Simulation summary

Calculations on the reaction Mo(cht)(CO)3 → Mo(cht)(CO)2* + CO (Mo(cht)(CO)3 = tricarbonyl(cycloheptatriene)molybdenum) at a full inhibitor layer of butanal (bound by butanal → C4H8O*; 0.9 per nm²) on amorphous Si3N4 with 4.3 NH2 and 4.3 NH per nm² (1.16 nm² cell, gas at 10 Pa) with transition-state theory on HSE06-D3(BJ)//r²SCAN+rVV10 (remark: not checked against measurements; its edge-sharing tetrahedra may be unusually reactive; one patch of a glass that a learned potential made; the slab has a lower form; with estimated vibrations) yield an Arrhenius desorption energy E<sub>des</sub> of the gaseous product, T = 250 °C of 0.17 eV and a log10(k<sub>des</sub>/s⁻¹) of the gaseous product at 250 °C of 12.0.

With transition-state theory on rev-vdW-DF2//r²SCAN+rVV10, we obtain for the reaction OH* + HCOOH → O2CH* + H2O on amorphous Al2O3 with 7.2 OH per nm² (1.11 nm² cell, gas at 10 Pa) (remark: not checked against measurements; one patch of a glass that a learned potential made; other bonds change too; the slab has a lower form; with estimated vibrations) an Arrhenius desorption energy E<sub>des</sub> of the gaseous product, T = 250 °C of 0.95 eV and a log10(k<sub>des</sub>/s⁻¹) of the gaseous product at 250 °C of 7.4.

Calculations on the reaction O-H* + MoO2Cl2 → O-MoO2Cl* + HCl on m-HfO<sub>2</sub>(-111) with surface hydroxyls present as bridging OH (2.3 nm⁻²) and terminal OH (2.3 nm⁻²) (1.31 nm² cell, gas at 10 Pa) with transition-state theory on optB88-vdW//r²SCAN+rVV10 (remark: not checked against measurements; with estimated vibrations) yield an Arrhenius desorption energy E<sub>des</sub> of the gaseous product, T = 250 °C of 0.33 eV and a log10(k<sub>des</sub>/s⁻¹) of the gaseous product at 250 °C of 11.9.

With transition-state theory on ωB97M-V//r²SCAN+rVV10, we obtain for the reaction OH* + AcOH → OAc* + H2O (AcOH = acetic acid) on methylated amorphous SiO<sub>2</sub> with 2.8 Si-CH<sub>3</sub>/nm² and 1.4 OH/nm² (model of SiOCH) (1.45 nm² cell, gas at 10 Pa) (remark: not checked against measurements; a lower, reacted state exists; one patch of a glass that a learned potential made; the slab may have a lower form) an Arrhenius desorption energy E<sub>des</sub> of the gaseous product, T = 250 °C of 0.26 eV and a log10(k<sub>des</sub>/s⁻¹) of the gaseous product at 250 °C of 12.6.

Calculations on the reaction N-H* + BCl3 → N-BCl2* + HCl on amorphous Si<sub>2</sub>N<sub>2</sub>O with surface coverages of 1.7 nm⁻² for NH<sub>2</sub>, 3.4 nm⁻² for OH and 3.4 nm⁻² for NH (1.18 nm² cell, gas at 10 Pa) with transition-state theory on r²SCAN+rVV10 (remark: not checked against measurements; its edge-sharing tetrahedra may be unusually reactive; one patch of a glass that a learned potential made; the adsorbed by-product has given its proton to another atom; the slab has a lower form; with estimated vibrations) yield an Arrhenius desorption energy E<sub>des</sub> of the gaseous product, T = 250 °C of 0.55 eV, a log10 A (s⁻¹) for desorption of the gaseous product at 250 °C of 16.0 and a log10(k<sub>des</sub>/s⁻¹) of the gaseous product at 250 °C of 10.6.

With transition-state theory on optB88-vdW//r²SCAN+rVV10, we obtain for the reaction [C2H5O]* + Ru(tmm)(CO)3 → [C2H5O]Ru(tmm)(CO)2* + CO (Ru(tmm)(CO)3 = tricarbonyl(trimethylenemethane)ruthenium) at a full inhibitor layer of ethanol (bound by EtOH + OH* → C2H5O* + H2O; 4.1 per nm²), less one molecule per cell, on amorphous TiO2 with 4.1 OH per nm² (1.46 nm² cell, gas at 10 Pa) (remark: not checked against measurements; one patch of a glass that a learned potential made; with estimated vibrations) an Arrhenius desorption energy E<sub>des</sub> of the gaseous product, T = 250 °C of 0.25 eV and a log10(k<sub>des</sub>/s⁻¹) of the gaseous product at 250 °C of 11.9.

With transition-state theory on ωB97M-V//r²SCAN+rVV10, we obtain for the reaction MoO2Cl* + H2 → MoHO2* + HCl on amorphous WO3 with 4.1 OH per nm² (a model of tungsten's native oxide), carrying the product of O-H* + MoO2Cl2 → O-MoO2Cl* + HCl (1.46 nm² cell, gas at 10 Pa) (remark: not checked against measurements; one patch of a glass that a learned potential made; the precursor's own reaction is doubtful) an Arrhenius desorption energy E<sub>des</sub> of the gaseous product, T = 250 °C of 0.23 eV and a log10(k<sub>des</sub>/s⁻¹) of the gaseous product at 250 °C of 12.3.

With transition-state theory on HSE06-D3(BJ)//r²SCAN+rVV10, we obtain for the reaction Mo(CO)6 → Mo(CO)5* + CO on a-Ta<sub>2</sub>O<sub>5</sub> with an OH site density of 4.7 sites/nm² (1.27 nm² cell, gas at 10 Pa) (remark: not checked against measurements; one patch of a glass that a learned potential made; the slab has a lower form) an Arrhenius desorption energy E<sub>des</sub> of the gaseous product, T = 250 °C of 0.26 eV and a log10(k<sub>des</sub>/s⁻¹) of the gaseous product at 250 °C of 11.7.